Hf2Ir2Co2InPb (space group P-4m2)
functional: PET-OMat-S (machine-learned potential)
E_f: -0.33 eV atom⁻¹

Zr6ZnSb2 (space group P-62m)
functional: PET-OMat-S (machine-learned potential)
bulk modulus K: 106 GPa

monoclinic C2Sc3Y3 (space group C2/m, No. 12), C2/m ordered phase, 50% dissimilar pairs
functional: r2SCAN meta-GGA
E_f: -0.34 eV atom⁻¹

rhombohedral GaSe8Ti3V (space group R3m, No. 160)
functional: PET-OMat-S (machine-learned potential)
Hill-averaged shear modulus GH: 29.37 GPa
Hill Young's modulus EH: 73.31 GPa
elastic stiffness constant C11: 93.20 GPa
elastic stiffness constant C12: 31.52 GPa
elastic stiffness constant C13: 24.78 GPa
elastic stiffness constant C33: 88.33 GPa

Cs5AuO2S (space group P4/mmm)
functional: DFT (PBEsol)
remark: without LO-TO splitting
ω_max(Γ): 589 1/cm

orthorhombic GeSi5Sn2 (space group Ima2, No. 46)
functional: r2SCAN meta-GGA
remark: doubtful: the gap is so narrow that the bands may be inverted
effective mass of electrons: 0.19 m0

PbFCl-type lanthanum fluoride sulfide, biaxially strained by -0.5% in the (001) plane
functional: DFT (PBEsol)
effective mass of electrons: 0.44 m0

In4SeS (space group R-3m)
functional: HSE06 hybrid DFT
mean atomic volume: 26.9 Å³/atom